According to r2SCAN+U+rVV10, CrCuO4(010) (P-1, No. 2) has a surface energy σ of 0.57 J/m2.
At the r2SCAN level, the (100) surface of LaY3Hf2Ta2N10 (Amm2) shows a surface energy σ of 1.32 J/m2.
According to r2SCAN, MoTa6PdLa8O32(100) (P1, No. 1) has a surface energy σ of 1.04 J/m2.
At the r2SCAN level, SnInIr(331) (F-43m, No. 216) shows a surface energy σ of 1.01 J/m2.
At the r2SCAN level, the (001) surface of Na4Cu2Te2S (Cmcm) shows a surface energy σ of 0.21 J/m2.
According to r2SCAN, Cu3Ba4NaS4F4(210) (P-42m, No. 111) has a surface energy σ of 0.61 J/m2.
At the r2SCAN+rVV10 level, the (101) surface of VO2Cl (P4/n) shows a surface energy σ of 0.25 J/m2.
According to PBEsol, TaZr2KON3(0001) (R3m, No. 160) has a surface energy σ of 0.51 J/m2.
At the r2SCAN level, Cu4Ac3Si4(001) (I4/mmm, No. 139) shows a surface energy σ of 0.41 J/m2.
At the r2SCAN level, CuBaSi(011) (Immm, No. 71) shows a surface energy σ of 0.50 J/m2.
According to r2SCAN, Zn2PtTa4(112) (I4/mmm, No. 139) has a surface energy σ of 2.26 J/m2.
According to r2SCAN, Mo8WRb8Sb6TeO48(11-1) (C2, No. 5) has a surface energy σ of 0.57 J/m2.